Simulation summary

Formula & Case & Theory & Remark & Result \\
\hline
binding of F⁻ to [SnF$_2$(H$_2$O)$_4$]²⁺ in aqueous solution to form [SnF$_3$(H$_2$O)$_3$]⁺ and H$_2$O & - & r²SCAN-D4/SMD//B3LYP-D4 with 12 explicit outer waters & the same calculation in ωB97M-V/SMD missed its lab check; the method's mean absolute error on like measurements is 1.9 log units & log K for binding at 25 °C 3.5 \\
the aqueous equilibrium [Cu(H2O)6]²⁺ + H3SiO4⁻ ⇌ [Cu(H3SiO4)(H2O)5]⁺ + H2O & ligand, in any protonation state: silicate & r²SCAN-D4/SMD//B3LYP-D4 with no outer waters & the same calculation in ωB97M-V/SMD missed its lab check; the method's mean absolute error on like measurements is 8.8 log units & log K for binding at 25 °C 13.7 \\
the aqueous equilibrium [ZnF3(H2O)2]⁻ + F⁻ ⇌ [ZnF4]²⁻ + 2 H2O & - & ωB97M-V/C-PCM//B3LYP-D4 with no outer waters & the same calculation in ωB97M-V/SMD missed its lab check & log K for binding at 25 °C 10.8 \\
[In(H$_2$O)$_6$]³⁺(aq) + C$_2$F$_3$O$_2$⁻(aq) ⇌ [In(C$_2$F$_3$O$_2$)(H$_2$O)$_5$]²⁺(aq) + H$_2$O & ligand, in any protonation state: trifluoroacetate & r²SCAN-D4/SMD//B3LYP-D4 with 12 explicit outer waters & the same calculation in ωB97M-V/SMD missed its lab check; the method's mean absolute error on like measurements is 1.9 log units & log K for binding at 25 °C 2.3 \\
displacement of one H$_2$O from [Ce(HO$_2$)(H$_2$O)$_6$]²⁺(aq) by HO$_2$⁻(aq) to form [Ce(HO$_2$)$_2$(H$_2$O)$_5$]⁺(aq) & ligand, in any protonation state: peroxide & ωB97M-V/C-PCM//B3LYP-D4 with no outer waters & the same calculation in ωB97M-V/SMD missed its lab check & log K for binding at 25 °C 20.0 \\
the aqueous equilibrium [Bi(H2O)8]³⁺ + C2O4²⁻ ⇌ [Bi(C2O4)(H2O)6]⁺ + 2 H2O & ligand, in any protonation state: oxalate & LC-ωPBE-D3(BJ)/SMD//B3LYP-D4 with no outer waters & the same calculation in ωB97M-V/SMD missed its lab check; the method's mean absolute error on like measurements is 8.8 log units & log K for binding at 25 °C 20.3 \\
the aqueous equilibrium [Ba(H2O)9]²⁺ + C6H5O7³⁻ ⇌ [Ba(C6H5O7)(H2O)5]⁻ + 4 H2O & ligand, in any protonation state: citrate & LC-ωPBE-D3(BJ)/SMD//B3LYP-D4 with no outer waters & the same calculation in ωB97M-V/SMD missed its lab check; the method's mean absolute error on like measurements is 8.8 log units & log K for binding at 25 °C 12.0 \\
formation of [Ga(NH$_3$)$_3$(H$_2$O)$_3$]³⁺ from [Ga(NH$_3$)$_2$(H$_2$O)$_4$]³⁺ and NH$_3$ in water with loss of H$_2$O & - & DLPNO-CCSD(T)/CBS//B3LYP-D4 plus ωB97M-V/SMD solvation with no outer waters & the same calculation in ωB97M-V/SMD missed its lab check; the method's mean absolute error on like measurements is 9.5 log units & log K for binding at 25 °C 6.5 \\
binding of C$_3$H$_2$O$_4$²⁻ to [Sc(H$_2$O)$_7$]³⁺ in water to give [Sc(C$_3$H$_2$O$_4$)(H$_2$O)$_4$]⁺ and 3 H$_2$O & ligand, in any protonation state: malonate & r²SCAN-D4/SMD//B3LYP-D4 with no outer waters & the same calculation in ωB97M-V/SMD missed its lab check; the method's mean absolute error on like measurements is 8.8 log units & log K for binding at 25 °C 22.7 \\
formation of [Co(C$_3$H$_3$NS)(H$_2$O)$_5$]²⁺ from [Co(H$_2$O)$_6$]²⁺ and C$_3$H$_3$NS in aqueous solution with release of H$_2$O & ligand, in any protonation state: thiazole & r²SCAN-D4/SMD//B3LYP-D4 with no outer waters & the same calculation in ωB97M-V/SMD missed its lab check; the method's mean absolute error on like measurements is 8.8 log units & log K for binding at 25 °C 1.1 \\
the aqueous equilibrium [Cu(H2O)6]²⁺ + HS⁻ ⇌ [Cu(HS)(H2O)4]⁺ + 2 H2O & ligand, in any protonation state: sulfide & r²SCAN-D4/SMD//B3LYP-D4 with no outer waters & the same calculation in ωB97M-V/SMD missed its lab check; the method's mean absolute error on like measurements is 8.8 log units & log K for binding at 25 °C 19.1 \\
the aqueous equilibrium [Cr(H2O)6]³⁺ + NH3 ⇌ [Cr(NH3)(H2O)5]³⁺ + H2O & - & r²SCAN-D4/SMD//B3LYP-D4 with 12 explicit outer waters & the same calculation in ωB97M-V/SMD missed its lab check; the method's mean absolute error on like measurements is 1.9 log units & log K for binding at 25 °C 5.7 \\
conversion of [Cu(H$_2$O)$_6$]²⁺ to [Cu(C$_5$H$_5$N)(H$_2$O)$_4$]²⁺ in water with uptake of one C$_5$H$_5$N and loss of 2 H$_2$O & ligand, in any protonation state: pyridine & ωB97M-V/SMD//B3LYP-D4 with 12 explicit outer waters & this method missed its lab check; the method's mean absolute error on like measurements is 1.8 log units & log K for binding at 25 °C 5.8; standard Gibbs free energy change for the reaction at 25 °C -33.4 kJ/mol \\
the aqueous equilibrium [VO(H2O)5]²⁺ + Cl⁻ ⇌ [VOCl(H2O)4]⁺ + H2O & - & ωB97M-V/SMD//B3LYP-D4 with 12 explicit outer waters & this method missed its lab check; the method's mean absolute error on like measurements is 1.8 log units; a structure keeps a stray imaginary mode & log K for binding at 25 °C -1.1; standard Gibbs free energy change for the reaction at 25 °C 6.0 kJ/mol \\
substitution equilibrium [Cr(H$_2$O)$_6$]³⁺ + F⁻ ⇄ [CrF(H$_2$O)$_5$]²⁺ + H$_2$O in aqueous medium & - & ωB97M-V/C-PCM//B3LYP-D4 with no outer waters & the same calculation in ωB97M-V/SMD missed its lab check & log K for binding at 25 °C 30.7 \\
ligand exchange in water ([Cu(H$_2$O)$_4$]⁺ + H$_2$NSO$_3$⁻ ⇄ [Cu(H$_2$NSO$_3$)(H$_2$O)$_3$] + H$_2$O) & ligand, in any protonation state: sulfamate & r²SCAN-D4/SMD//B3LYP-D4 with 12 explicit outer waters & the same calculation in ωB97M-V/SMD missed its lab check; the method's mean absolute error on like measurements is 1.9 log units & log K for binding at 25 °C 4.1 \\